DFT results

Crystal  Symmetry  Case  Theory  Remark  Result  expt.
Lu2Pt8GaSb  R3m, No. 160  under 20 GPa pressure  DFT (PBEsol)  doubtful: the average over energy may be far from the value at the Fermi level itself, and can even change the other way  DOS near EF (about ±0.4 eV) 0.431 states/eV per atom  -
TaNbC2  Fd-3m, No. 227  -  DFT (PBE)  -  DOS near EF (about ±0.4 eV) 0.339 states/eV per atom; energy per atom referenced to the R-3m atomic arrangement -0.051 meV per atom  -
CuMnSb  I-4m2  -1.5% uniaxial strain along [100]  revTPSS  -  DOS near EF (about ±0.4 eV) 0.345 states/eV per atom; largest single-site spin moment (m_max) 3.887 μ_B  unstrained CuMnSb (cubic, F-43m): ordered moment = 3.9 μB (for Mn, 4.2 K)
wolfram  I4/mmm, No. 139  -  PBE+rVV10L  -  DOS near EF (about ±0.4 eV) 0.727 states/eV per atom; highest Γ-point phonon frequency of the simulation cell 223.8 cm-1  -
Ge4S5Te3  Pm, No. 6  at the lattice parameters of Hf4S5Te3  PBE+D3(BJ)  -  DOS near EF (about ±0.4 eV) 0.388 states/eV per atom  -
ZrTi2N3  C2/m, No. 12  -  r2SCAN meta-GGA  -  DOS near EF (about ±0.4 eV) 0.388 states/eV per atom  -
Al8NAs4Sb3  P3m1, No. 156  under 1 GPa pressure  DFT-LDA  -  DOS near EF (about ±0.4 eV) 0.085 states/eV per atom  -
FeCo3Te8  R-3, No. 148  -  PBE+U  -  DOS near EF (about ±0.4 eV) 0.253 states/eV per atom; spin polarisation of the electronic states near the Fermi level 81.06 %; largest single-site spin moment (m_max) 2.417 μ_B  -
MgTi4O8  R-3m  +1.5% biaxial strain in the (0001) plane, other dimensions held  DFT (PBEsol)  -  DOS near EF (about ±0.4 eV) 0.334 states/eV per atom; strain-induced change in total energy 5.587 meV per atom; average in-plane stress (tensile positive) 5.373 GPa  -
HfTiNbN3  P-3m1, No. 164  P-3m1 configuration, 0% heteroatomic pairs  r2SCAN meta-GGA  -  DOS near EF (about ±0.4 eV) 0.388 states/eV per atom; energy per atom referenced to the P3m1 atomic arrangement 13.33 meV per atom  -
GeSnSe4  Imma, No. 74  at the lattice parameters of TiSnSe4  MS2  -  DOS near EF (about ±0.4 eV) 0.160 states/eV per atom  -
YBi2  Cmce, No. 64  under +5.4% shear between [001] and [100]  rSCAN  -  DOS near EF (about ±0.4 eV) 0.394 states/eV per atom  -
Ti2PtNiSi2  P2_1/m, No. 11  under +1.12% shear between [100] and [010]  DFT (PBEsol)  doubtful: the average over energy may be far from the value at the Fermi level itself, and can even change the other way  DOS near EF (about ±0.4 eV) 0.515 states/eV per atom  -
NbWTi2O8  P2/m, No. 10  biaxially strained by -1% in the (010) plane  RPBE  -  DOS near EF (about ±0.4 eV) 0.512 states/eV per atom  -
Ti2NbCo8Cu  Pmm2, No. 25  -  r2SCAN meta-GGA  -  DOS near EF (about ±0.4 eV) 1.279 states/eV per atom  -
Nb2SSe3  P-6m2  +1.5% biaxial strain in the (0001) plane  GFN1-xTB (tight binding)  -  DOS near EF (about ±0.4 eV) 1.060 states/eV per atom; strain-induced change in total energy 3.063 meV per atom; average in-plane stress (tensile positive) 1.423 GPa  -
Nb3VO8  Cmmm  -1% uniaxial strain along [010]  r2SCAN meta-GGA  not the ground state  DOS near EF (about ±0.4 eV) 0.287 states/eV per atom; spin polarisation of the electronic states near the Fermi level 62.72 %; strain-induced change in total energy 1.447 meV per atom; σ_uniaxial (tensile > 0) -4.006 GPa  -
ZrTiGe2  Pmmn, No. 59  -  DFT (PBEsol)  -  DOS near EF (about ±0.4 eV) 0.469 states/eV per atom  -
Ge5Si6  C2/c  at 6 GPa  DFT (PBE)  -  DOS near EF (about ±0.4 eV) 0.390 states/eV per atom  -
CoNi3Si8  Pm-3m, No. 221  -  r2SCAN meta-GGA  doubtful  DOS near EF (about ±0.4 eV) 0.156 states/eV per atom  -
WMo2ReSe8  Pmm2, No. 25  biaxially strained by -2% in the (010) plane  optB86b-vdW  -  DOS near EF (about ±0.4 eV) 0.212 states/eV per atom  -
La3Fe2AlO9  Cmmm, No. 65  -  DFT (PBEsol)  -  DOS near EF (about ±0.4 eV) 0.331 states/eV per atom; spin polarisation of the electronic states near the Fermi level -58.23 %; largest single-site spin moment (m_max) 2.643 μ_B  -
HfZrTi2N4  Cmme, No. 67  -  DFT (PBE)  -  DOS near EF (about ±0.4 eV) 0.399 states/eV per atom; energy per atom referenced to the I-4m2 atomic arrangement -4.628 meV per atom  -
Cd2SeS  P4/mmm  -  rev-vdW-DF2  doubtful  DOS near EF (about ±0.4 eV) 0.131 states/eV per atom  -